compound & system & functional & remark & result \\
\hline
amorphous In-Zn oxide (In:Zn = 1:1) & O atom (bonded to 1 In and 3 Zn; 2.89 Å from the defect) at an O vacancy with one H 2.3 Å away (charge -1; as H on metal; the missing O was bonded to 1 In and 3 Zn; the metals nearest to the vacant site are In at 1.9 Å, Zn at 2.0 Å, Zn at 2.2 Å, Zn at 2.2 Å and In at 3.0 Å) & r2SCAN & such values missed their lab check; a learned potential made the glass; it may ionize in a larger cell; metals trap two of the electrons, and in HSE06 such forms are almost never as stable as charge +1 & quadrupole coupling C_Q of ¹⁷O 3.58 MHz; field-gradient asymmetry η 0.71 \\
amorphous Ga-Zn oxide (Ga:Zn = 1:1) & O atom (of a hydroxyl; neighbours Zn at 1.99 Å (which has 4 O), Zn at 2.01 Å (4 O), Zn at 2.18 Å (3 O); H at 0.992 Å; 0.99 Å from the defect) at interstitial H (charge -1; as a hydroxyl; nearest metals Zn at 2.3 Å, Zn at 2.5 Å, Zn at 2.6 Å, Zn at 2.6 Å and Ga at 2.8 Å) & r2SCAN & such values missed their lab check; a learned potential made the glass; metals trap two of the electrons; the sign means little, as η is near 1 & quadrupole coupling C_Q of ¹⁷O 4.30 MHz; field-gradient asymmetry η 0.94 \\
amorphous oxide of In and Ga in the atomic ratio 3:1 & O atom (neighbours Ga at 1.96 Å (which has 4 O), Ga at 1.97 Å (4 O), In at 2.17 Å (4 O); 2.24 Å from the defect) at an O vacancy (charge +2; the missing O was bonded to 3 In and 1 Ga; nearest metals Ga at 2.0 Å, In at 2.3 Å, In at 2.7 Å, In at 2.8 Å and In at 3.1 Å) & LAK on r²SCAN geometries & such values missed their lab check; a learned potential made the glass; the sign means little, as η is near 1 & quadrupole coupling C_Q of ¹⁷O 4.73 MHz; field-gradient asymmetry η 0.96 \\
a-In–Ga–Zn–O with cation ratio In:Ga:Zn = 1:1:4 & O atom (neighbours Zn at 1.99 Å (which has 4 O), Zn at 2.07 Å (3 O), In at 2.11 Å (5 O), In at 2.22 Å (6 O); 3.22 Å from the defect) at an O vacancy (charge 0; the missing O was bonded to 4 Zn; nearest metals Zn at 1.6 Å, Zn at 1.7 Å, Zn at 1.8 Å, Zn at 1.8 Å and Ga at 3.5 Å) & LAK on r²SCAN geometries & such values missed their lab check; a learned potential made the glass; the sign means little, as η is near 1 & quadrupole coupling C_Q of ¹⁷O -1.50 MHz; field-gradient asymmetry η 0.94 \\
amorphous In-Ga oxide (In:Ga = 1:2) & O atom (bonded to 2 In and 1 Ga at 1.91 to 2.16 Å), defect-free, quenched sample 5 & r2SCAN & such values missed their lab check; a learned potential made the glass & quadrupole coupling C_Q of ¹⁷O 5.89 MHz; field-gradient asymmetry η 0.45 \\
amorphous oxide of In and Zn in the atomic ratio 1:2 & O atom (bonded to 2 In and 2 Zn; 2.78 Å from the defect) at an O vacancy (charge 0; the missing O was bonded to 5 Zn; nearest metals Zn at 1.7 Å, Zn at 1.8 Å, Zn at 2.0 Å, Zn at 2.1 Å and Zn at 2.5 Å) & r2SCAN & such values missed their lab check; a learned potential made the glass; it may ionize in a larger cell & quadrupole coupling C_Q of ¹⁷O -1.55 MHz; field-gradient asymmetry η 0.77 \\
Ga2O3 (amorphous) & O atom (bonded to 3 Ga; 3.46 Å from the defect) at an O vacancy with one H 2.6 Å away (charge -1; as H on metal; the missing O was bonded to 4 Ga; the metals nearest to the vacant site are Ga at 1.5 Å, Ga at 1.8 Å, Ga at 2.3 Å, Ga at 2.3 Å and Ga at 3.3 Å) & r2SCAN & such values missed their lab check; a learned potential made the glass; metals trap two of the electrons & quadrupole coupling C_Q of ¹⁷O 5.51 MHz; field-gradient asymmetry η 0.55 \\
a-In–Ga–Zn–O with cation ratio In:Ga:Zn = 10:1:1 & O atom (bonded to 2 In and 2 Zn at 2.01 to 2.20 Å), no defects, quench #6 & r2SCAN & such values missed their lab check; a learned potential made the glass; the sign means little, as η is near 1 & quadrupole coupling C_Q of ¹⁷O -2.53 MHz; field-gradient asymmetry η 1 \\
a-In–Ga–Zn–O with cation ratio In:Ga:Zn = 1:3:2 & O atom (bonded to 1 Ga and 2 Zn; 3.11 Å from the defect) at an O vacancy (charge +2; the missing O was bonded to 3 Ga; nearest metals Ga at 1.9 Å, Ga at 2.1 Å, Ga at 2.4 Å, Ga at 3.3 Å and Ga at 3.3 Å) & LAK on r²SCAN geometries & such values missed their lab check; a learned potential made the glass; includes a lasting rearrangement of the glass & quadrupole coupling C_Q of ¹⁷O 4.10 MHz \\
amorphous oxide of In and Zn in the atomic ratio 5:1 & O atom (of a hydroxyl; neighbours In at 2.26 Å (which has 5 O), In at 2.26 Å (6 O), In at 2.30 Å (5 O); H at 1.020 Å; 1.02 Å from the defect) at interstitial H (charge +1; as a hydroxyl; nearest metals In at 2.6 Å, In at 2.6 Å, In at 2.6 Å, In at 2.8 Å and Zn at 2.8 Å) & HSE06 on r²SCAN geometries & such values missed their lab check; a learned potential made the glass; includes a lasting rearrangement of the glass; the sign means little, as η is near 1 & quadrupole coupling C_Q of ¹⁷O -3.40 MHz; field-gradient asymmetry η 0.97 \\
amorphous oxide of Ga and Zn in the atomic ratio 5:1 & O atom (bonded to 3 Ga and 1 Zn; 2.90 Å from the defect) at an O vacancy holding two H (charge +2; as one H on metal and a hydroxyl; the missing O was bonded to 3 Ga; nearest metals Ga at 1.9 Å, Ga at 2.0 Å, Ga at 2.1 Å, Zn at 3.0 Å and Ga at 3.1 Å) & LAK on r²SCAN geometries & such values missed their lab check; a learned potential made the glass & quadrupole coupling C_Q of ¹⁷O 4.56 MHz \\
a-In–Ga–Zn–O with cation ratio In:Ga:Zn = 2:1:3 & O atom (bonded to 2 In and 1 Ga; 2.96 Å from the defect) at an O vacancy (charge 0; the missing O was bonded to 2 In and 1 Zn; nearest metals In at 2.0 Å, Zn at 2.3 Å, In at 2.6 Å, Zn at 2.6 Å and In at 3.0 Å) & HSE06 on r²SCAN geometries & such values missed their lab check; a learned potential made the glass; it may ionize in a larger cell; the sign means little, as η is near 1 & quadrupole coupling C_Q of ¹⁷O 5.27 MHz \\